AgNbS2 (silver niobium sulfide) [P6_3/mmc, No. 194]; r2SCAN+rVV10; enthalpy of formation: -0.88 eV per atom
AcGeS [P4/nmm, No. 129]; r2SCAN+rVV10; average volume per atom: 26.4 Å³ per atom
CsSb4F13 [C2]; r²SCAN; mass density: 4.56 g/cm3; E_coh per atom: 3.83 eV per atom
Sc-Ni-Zn-Al compound ScNiZnAl [F-43m, No. 216]; r²SCAN; mass density: 5.56 g/cm3; formation energy with respect to competing phases: 63 meV per atom; E_coh per atom: 3.94 eV per atom; DOS(EF): 0.44 per eV per atom